Calculated properties

amorphous MoO₃ with an OH density of 4.1 nm⁻², as a model of native Mo oxide, MoO2Cl2 adsorbed on a full inhibitor layer of butylphosphonic acid (bound by BuPO3H2 + OH* → PC4H10O3* + H2O; 3.4 per nm²), less one molecule per cell,, 1.46 nm² supercell by transition-state theory on ωB97M-V//r2SCAN+rVV10 (remark: not checked against measurements; one patch of a glass that a learned potential made; the reference layer relaxed to a lower form; with estimated vibrations) => log10 of the rate constant of molecular desorption in s⁻¹ (250 °C) 11.1, log10 of the rate constant of molecular desorption in s⁻¹ (400 °C) 12.7
substitutional defect Fe_W in an unsupported 2H-WSe₂ sheet one monolayer thick by rev-vdW-DF2 (remark: not checked against measurements) => formation energy when neutral (from bcc Fe and bcc W) 2.18 eV
TiCl₄ on (131)-oriented C54 TiSi₂ with a mixed Si/Ti terminating layer (crystal axes chosen so that a < b < c) by rev-vdW-DF2 => shortest bond from adsorbate Ti to surface Si 2.50 Å, shortest bond from adsorbate Ti to surface Ti 3.01 Å, shortest bond from adsorbate Cl to surface Ti 2.40 Å, shortest bond from adsorbate Cl to surface Si 2.48 Å, longest Ti-Cl bond length within the adsorbate 2.83 Å
a-InGaZnO (In:Ga:Zn = 5:1:3), O atom (bonded to 2 In, 1 Ga and 1 Zn; 3.95 Å from the defect) at interstitial H (charge -1; as H on metal; nearest metals In at 1.9 Å, In at 1.9 Å, In at 2.5 Å, In at 2.8 Å and Zn at 3.3 Å) by LAK on r2SCAN geometries (remark: such values missed their lab check; a learned potential made the glass; usually not the lowest form at this charge) => quadrupole coupling C_Q of ¹⁷O -2.59 MHz
sulfur substituted for aluminum at the symmetrical Σ11 (113)[11̄0] tilt boundary in Al₃Sc with the L1_2 structure, one solute per 1.11 nm² of boundary area by RPBE (remark: not checked against measurements) => segregation energy from a substitutional site in bulk Al3Sc (negative if bound) (most stable site) -0.86 eV
Al₇BN₈ (space group Cm), P(Al), ordered alloy, Wyckoff position 4b, coordinated by 4 N at an average distance of 1.88 Å by HSE06 hybrid DFT (remark: this charge state isn't settled) => distance from the P atom to its nearest neighbour, N (charge +2) 1.61 Å, displacement of the P atom from the lattice site (charge +2) 0.14 Å, distance from the P atom to its nearest neighbour, N (charge 0) 1.73 Å, displacement of the P atom from the lattice site (charge 0) 0.20 Å, distance from the P atom to its nearest neighbour, N (charge -2) 1.78 Å, displacement of the P atom from the lattice site (charge -2) 0.63 Å
Hf(OtBu)4 adsorbed on bare TiN(100), non-dissociative adsorption, θ = 0.56 nm⁻² by r2SCAN+rVV10 (remark: this method missed its lab check) => adsorption energy (negative if bound) -3.72 eV
gas-phase proton-transfer reaction Co(CH₂CHCH₂)(CO)₃ + HCOOH → Co(HCOO)(CO)₃ + CH₃CHCH₂ by ωB97X-D3(BJ) => activation entropy at 298 K and 1 bar (from separated reactants, singlet path) -162.9 J/(mol K), zero-point contribution to the activation enthalpy (from separated reactants, singlet path) -12.4 kJ/mol
adsorbed atomic Cl on an unpassivated amorphous Al₂O₃ surface, surface concentration 0.90E14 cm-2 by r2SCAN+rVV10 (remark: one small patch, and a learned potential made the glass) => net Bader charge on the adsorbate -0.64 e, vacuum level shift on adsorption 0.25 eV, magnitude of the adsorbate's Hirshfeld spin moment 0.26 μB
a-InGaZnO (In:Ga:Zn = 1:3:6), Ga atom (neighbours O at 1.83, 1.87, 1.91 and 1.97 Å; nearest metal Zn at 3.14 Å; 4.42 Å from the defect) at an O vacancy (charge +1; the missing O was bonded to 2 Ga and 1 Zn; nearest metals Ga at 1.7 Å, Ga at 1.7 Å, Zn at 2.0 Å, Zn at 3.1 Å and Zn at 3.5 Å) by LAK on r2SCAN geometries (remark: not checked against measurements; a learned potential made the glass; the isotropic part lacks core polarization; this form is never the stable one in HSE06) => isotropic ⁶⁹Ga hyperfine coupling 144 MHz, principal ⁶⁹Ga hyperfine value (smallest in size) 139 MHz, principal ⁶⁹Ga hyperfine value (middle in size) 139 MHz, principal ⁶⁹Ga hyperfine value (largest in size) 154 MHz
InGaZnO₄ in the amorphous state, Zn atom (bonded to 6 O; to 5 O without the defect; 3.24 Å from the defect) at an O vacancy (charge 0; the missing O was bonded to 1 In, 1 Ga and 2 Zn; nearest metals Ga at 1.7 Å, Zn at 1.8 Å, Zn at 2.3 Å, In at 2.4 Å and Zn at 3.2 Å) by r2SCAN meta-GGA (remark: not checked against measurements; a learned potential made the glass; with the core hole its sign may differ) => initial-state Zn 1s binding-energy shift (relative to its element's mean in the defect-free film) -0.93 eV, initial-state Zn 1s binding-energy shift (relative to the same atom without the defect) -0.39 eV
cubic Sc2O3 (space group Ia-3), interstitial Zn by HSE06 hybrid DFT (remark: a lower state may be missing; a further charge may be stable; this method missed its lab check) => highest stable charge 2 e, lowest stable charge -2 e
reaction H2* → 2 H* on Al-terminated θ-CuAl2(001) precovered with 9.6 Cl per nm², surface cell area 1.46 nm² by r2SCAN+rVV10//rev-vdW-DF2 (remark: the same calculation in rev-vdW-DF2 missed its lab check on clean surfaces' barriers; the layer has a lower arrangement that the search missed; the saddle has no imaginary mode on a rigid slab; the surface itself rearranges; may include a further rebuilding of the surface; DFT didn't follow the whole path) => energy of the transition state relative to the gas-phase reactant 1.02 eV
hydrogenated amorphous silicon-carbon alloy (a-SiC:H) with 42 at.% H (model composition Si₄₀C₄₄H₆₀), reaction Si-CH3 + H2O → Si-OH + CH4 of one molecule with one Si-CH3 bond, for cleavage of one typical Si–C bond of length 1.89 Å, Si center bound to 4 C, departing C bound to 3 H and 1 Si, angles at C of 104°, 109° and 122° to the bond by r2SCAN+rVV10 (remark: the glass is a bond-switching model) => zero-point correction to the energy of the molecule beside the bond before it reacts (relative to the free gas and the empty glass) 0.05 eV, zero-point correction to the transition-state energy (relative to the free gas and the empty glass) -0.04 eV, zero-point correction to the reaction energy (from the free gas and the empty glass, with the by-product removed to the gas) 0.02 eV
pristine RuAl(110), surface Ru atom (bonded to 6 Al and 4 Ru, and to 2 O of the adsorbate; 0.1 Å above the adsorbate-free surface's top heavy atom) beside reacted O3 (split into 3 × O (on Al and Ru)), areal coverage of 1.00 per square nanometer by RPBE ΔSCF on r2SCAN+rVV10 geometries (remark: its lab check passed, but had no case like this; other products may be lower) => core-level Ru 3d5/2 binding-energy shift (relative to the substrate's own line) 0.77 eV
reaction Mo(Cp)* + O* → Mo(cyclo[CCHCHCHCH])* + OH* on Mo(111) by optB88-vdW//rev-vdW-DF2 (remark: this method puts whole depositions too far uphill) => reaction energy (each species adsorbed separately) 0.92 eV
decomposition of surface-bound AlHCl₂ to surface-bound AlHCl and chlorine adatom on Rh(111) by harmonic transition-state theory on r2SCAN+rVV10//rev-vdW-DF2 (remark: the same calculation in rev-vdW-DF2 missed its lab check on barriers; the slab's lower magnetic state isn't used) => log10 of the forward rate constant in s⁻¹ (200 °C) 10.8, log10 of the forward rate constant in s⁻¹ (300 °C) 11.1, log10 of the forward rate constant in s⁻¹ (400 °C) 11.3, log10 of the reaction probability per collision from the gas (300 °C) 0.0
amorphous In-Ga-Zn oxide (In:Ga:Zn = 3:1:1), In atom (bonded to 6 O; 3.60 Å from the defect) at an O vacancy (charge +2; the missing O was bonded to 2 In and 2 Zn; nearest metals Zn at 2.2 Å, In at 2.4 Å, In at 2.5 Å, Zn at 2.7 Å and Ga at 3.4 Å) by LAK on r2SCAN geometries (remark: such values missed their lab check, which had only other elements; a learned potential made the glass) => quadrupole coupling C_Q of ¹¹⁵In -112 MHz
Al_5 cluster on the clean GaN(101̄0) surface, minimum-energy piled-up or vertical arrangement by r2SCAN+rVV10 => shortest Al-Al distance within the cluster 2.52 Å, shortest distance to a surface N atom 1.85 Å, net Hirshfeld spin moment on the cluster 0.3 μB, adhesion energy against the free cluster frozen in this shape (positive if bound) 9.78 eV
SrAu2Al2 (space group P4/nmm), r2SCAN structure by r2SCAN + SOC => product ρλ of resistivity and mean free path (constant mean free path, along a) 11.5 ×10⁻¹⁶ Ω m², product ρλ of resistivity and mean free path (constant mean free path, along c) 39.5 ×10⁻¹⁶ Ω m², product ρλ of resistivity and mean free path (constant mean free path, from the conductivity's mean over directions) 15.1 ×10⁻¹⁶ Ω m²
LiPdIn₂ (space group Fm3̄m) by LAK (remark: not checked against measurements) => Fermi surface area summed over both spins 24.4 Å⁻², mean Fermi velocity 13.0 ×10⁵ m/s, density of states at the Fermi level 0.208 states/(eV atom)
monoclinic HfO₂, Va(O)-F(O) pair, at O sites with 3 Hf neighbors (average 2.08 Å) and 3 Hf neighbors (average 2.08 Å), spin moment 0 μB in the +3 charge state and 1 μB in the +2 charge state by HSE06 + one-dimensional multiphonon theory (remark: the pair isn't bound at some charges; other routes probably dominate; such values missed their lab check badly, and real capture can be far faster) => direct multiphonon capture cross-section at 300 K (electron capture at charge +3) 2.7e-16 cm², direct multiphonon capture cross-section at 150 K (electron capture at charge +3) 1.5e-16 cm², direct multiphonon capture cross-section at 450 K (electron capture at charge +3) 5.1e-16 cm², direct multiphonon capture coefficient at 300 K (electron capture at charge +3) 2.6e-09 cm³/s, activation energy of the capture cross-section near 300 K (electron capture at charge +3) 0.04 eV
Cl-terminated Si(001)-2×1 (except at the reaction site), reaction Si(SiH3)4(g) → Si(SiH3)3* + SiH3* (dissociative adsorption) at the two atoms of one dimer (bare Si and bare Si), 2.36 nm² supercell by rev-vdW-DF2//r2SCAN+rVV10 (remark: r2SCAN+rVV10 missed its lab check on barriers) => activation barrier (from the adsorbed state) 1.12 eV, transition-state energy (relative to the separated reactants) -0.08 eV, reverse barrier 1.83 eV, overall barrier (largest rise from any state to a later one) 1.12 eV
an O vacancy in amorphous In-Ga-Zn oxide (In:Ga:Zn = 3:1:2), mean over 3 sites with 2 In + 1 Ga around the O site, Fermi level at the conduction band minimum, against ½O2 by HSE06 hybrid DFT (remark: a learned potential made the glass; not checked against measurements) => formation energy (charge +2) 2.52 eV